InGaZnO4 (amorphous, low density, 4.75 g/cm³), O atom (neighbours Zn at 2.01 Å (which has 4 O), In at 2.07 Å (6 O), In at 2.16 Å (4 O); 3.63 Å from the defect) at an O vacancy holding one H (charge 0; as H on metal; the missing O was bonded to 3 In; nearest metals In at 2.3 Å, In at 2.3 Å, In at 3.0 Å, Zn at 3.2 Å and Ga at 3.2 Å) | r²SCAN (remark: a learned potential made the glass; this form is never the stable one in HSE06) | local s spin magnetization inside the PAW sphere: 0.008 electrons | p-orbital spin population in the atom's PAW sphere: 0.086 electrons